Computed values

methylated amorphous SiO2 (a model of SiOCH), with 2.8 Si-CH3 and 1.4 OH per nm², (dimethylamino)trimethylsilane adsorbed, 1.45 nm² cell, gas at 10 Pa by transition-state theory on ωB97M-V//r2SCAN+rVV10 (remark: not checked against measurements; one patch of a glass that a learned potential made; the slab may have a lower form) -> log10 θeq of the intact molecule at 250 °C, neglecting reactions -6.9
a-Al₂O₃ slab with 7.2 surface OH per nm², dicarbonyl(methylcyclopentadienyl)(nitrosyl)molybdenum adsorbed on a full inhibitor layer of acetic acid (bound by AcOH + OH* → C2H3O2* + H2O; 5.4 per nm²), A = 1.11 nm², P = 10 Pa by transition-state theory on r2SCAN+rVV10 (remark: not checked against measurements; one patch of a glass that a learned potential made; the reference layer relaxed to a lower form; the slab has a lower form; with estimated vibrations) -> log10 θeq of the intact molecule at 250 °C, neglecting reactions -8.1
a-Si₃N₄ with an areal density of 4.3 per nm² for NH₂ and 4.3 per nm² for NH, (2,4-dimethylpentadienyl)(ethylcyclopentadienyl)ruthenium adsorbed on a full inhibitor layer of acetic acid (bound by AcOH + NH2* → C2H3O2* + NH3; 4.3 per nm²), A = 1.16 nm², P = 10 Pa by transition-state theory on ωB97M-V//r2SCAN+rVV10 (remark: not checked against measurements; one patch of a glass that a learned potential made; the slab has a lower form; with estimated vibrations) -> log10 θeq of the intact molecule at 250 °C, neglecting reactions -5.2
pristine TiN(100), tricarbonyl(2,3-dimethylbutadiene)ruthenium adsorbed on a full inhibitor layer of trimethoxy(propyl)silane (bound by Si(nPr)(OMe)3 → SiC5H13O2* + CH3O*; 1.7 per nm²), A = 1.78 nm², P = 10 Pa by transition-state theory on rev-vdW-DF2//r2SCAN+rVV10 (remark: not checked against measurements; its electronic state is in doubt; with estimated vibrations) -> log10 θeq of the intact molecule at 250 °C, neglecting reactions -10.7
a-TiO₂ slab with 4.1 surface OH per nm², tricarbonyl(2,3-dimethylbutadiene)ruthenium adsorbed, A = 1.46 nm², P = 10 Pa by transition-state theory on HSE06-D3(BJ)//r2SCAN+rVV10 (remark: not checked against measurements; one patch of a glass that a learned potential made) -> log10 θeq of the intact molecule at 250 °C, neglecting reactions -3.6
amorphous HfO2 with 6.7 OH per nm², carrying the product of O-H* + RuO4 → O-RuO3(OH)*, H2 adsorbed, A = 1.19 nm², P = 10 Pa by transition-state theory on optB88-vdW//r2SCAN+rVV10 (remark: not checked against measurements; one patch of a glass that a learned potential made) -> log10 θeq of the intact molecule at 250 °C, neglecting reactions -6.9
bare W(110) slab, methoxo(methyl)bis(methylcyclopentadienyl)hafnium adsorbed on a full inhibitor layer of (dimethylamino)trimethylsilane (bound by SiMe3(NMe2) → SiC5H14N* + ½ H2; 2.0 per nm²), A = 1.48 nm², P = 10 Pa by transition-state theory on rev-vdW-DF2//r2SCAN+rVV10 (remark: not checked against measurements; with estimated vibrations) -> log10 θeq of the intact molecule at 250 °C, neglecting reactions -10.6
bare Ru(0001) slab, (cyclopentadienyl)tris(dimethylamido)hafnium adsorbed on a full inhibitor layer of N,N-dimethylaniline (bound by PhNMe2 → C8H10N* + ½ H2; 1.9 per nm²), less one molecule per cell,, A = 1.57 nm², P = 10 Pa by transition-state theory on rev-vdW-DF2//r2SCAN+rVV10 (remark: not checked against measurements; with estimated vibrations) -> log10 θeq of the intact molecule at 250 °C, neglecting reactions -5.3
amorphous Si2N2O with 1.7 NH2, 3.4 OH and 3.4 NH per nm², HfCl4 adsorbed, 1.18 nm² cell, gas at 10 Pa by transition-state theory on HSE06-D3(BJ)//r2SCAN+rVV10 (remark: not checked against measurements; includes a surface proton's move; one patch of a glass that a learned potential made; the slab has a lower form) -> log10 θeq of the intact molecule at 250 °C, neglecting reactions 0.0
bare Cu(111) slab, H2 adsorbed on a full inhibitor layer of HCOOH (bound by HCOOH → CHO2* + ½ H2; 6.7 per nm²), A = 1.48 nm², P = 10 Pa by transition-state theory on rev-vdW-DF2//r2SCAN+rVV10 (remark: r2SCAN+rVV10 missed its lab check on layers' densities and losses) -> log10 θeq of the intact molecule at 250 °C, neglecting reactions -8.1
Cu₂O(100) surface bearing 5.6 bridging OH groups per nm², representing the native oxide of copper, H2O adsorbed on a full inhibitor layer of 3-hexyne (bound by hexyne + H* → C6H11*; 2.8 per nm²), A = 1.43 nm², P = 10 Pa by transition-state theory on r2SCAN+rVV10 (remark: this method missed its lab check on layers' densities and losses) -> log10 θeq of the intact molecule at 250 °C, neglecting reactions -6.6